Q: What does AM05 give for the neutral Sc_Pd defect (10-fold site) in ScPdSn [P-62c] (36-atom host supercell, chemical potentials taken from the elemental phases) (remark: doubtful: it includes the strain energy of another functional's geometry)?
A: The formation energy E_f is 2.62 eV.

Q: What does LDA give for the In_W defect in WO2 [Fm-3m] (1 out of 8)?
A: The DOS near EF (about ±0.4 eV) is 1.031 states/eV per atom.

Task: estimate the r²SCAN result for a (100)-oriented surface of MgTiO3 [P-1] (5.0 Å thick film).
Answer: surface energy γ 0.81 J/m2

Task: estimate the BLYP result for a (11-20)-oriented surface of W2RuIr4Cu [P3m1] (5.5 Å thick film).
Answer: work function 3.95 eV

Q: What does r2SCAN+D3(BJ)-ATM give for a neutral Mg-on-La antisite in MgLa2TiO6 [C2/m] (30-atom cell)?
A: The cell spin magnetic moment is 1 Bohr magnetons and the maximum local spin moment is 0.446 Bohr magnetons.

Q: What does GGA-PBEsol give for a (100)-oriented surface of Y2Sb [P4/nmm] (8.8 Å thick film)?
A: The surface energy γ is 1.10 J/m2.

Q: What does r²SCAN give for the Y_Mg defect in MgCdZnO3 [C2/m] (1 out of 6)?
A: The ΔE_sub is -1.29 eV.

Q: What does r2SCAN+rVV10 give for the Bi_Pd defect in B2 PdAl [Pm-3m] (1 out of 16)?
A: The DOS near EF (about ±0.4 eV) is 0.274 states/eV per atom.

Task: estimate the GGA-PBEsol result for a (100)-oriented surface of WCo2Pt [I-4m2] (7.3 Å thick film).
Answer: work function 5.04 eV

Task: estimate the rVV10 result for a sheet of MgTeMoO6 [P21212] (2 layers).
Answer: calculated smallest valence-to-conduction band gap at the same k-point 3.035 eV

Q: What does HSE06 give for the neutral Al_Ga defect in ordered Sc0.4Ga0.2Al0.4N [R-3m] (40-atom host supercell)?
A: The calculated widest DOS gap near the Fermi level EF is 2.295 eV and the calculated HOMO-LUMO energy gap ΔEHL is 2.295 eV.

Task: estimate the r²SCAN result for Gd substituting for Y (14-fold site) in Y6RuIn2 [P31m] (1 in 18).
Answer: DOS near EF (about ±0.4 eV) 0.924 states/eV per atom, spin polarization P close to the Fermi level 3.30 %, cell spin magnetic moment 8.447 Bohr magnetons and maximum local spin moment 7.036 Bohr magnetons

Task: estimate the HSEsol+SOC result for the Mn_Ti defect (site 2 of 2) in Ti8GaC4 [C2/m] (1 out of 16).
Answer: DOS near EF (about ±0.4 eV) 0.407 states/eV per atom

Task: estimate the LDA result for the (101) surface of Nb2Co [I4/mcm] (9.6 Å film).
Answer: work function 4.34 eV

Q: What does PET-OMAD-S (machine-learned potential) give for In2AlAs2Sb [Cm] (remark: without LO-TO splitting)?
A: The highest Γ-point phonon frequency is 333 cm^-1.

Task: estimate the LDA result for a neutral Cu-on-Ni antisite in YNiCuSi2 [I-4m2] (25-atom cell, from the pure elements) (remark: doubtful: it includes the strain energy of another functional's geometry).
Answer: formation energy E_f 0.54 eV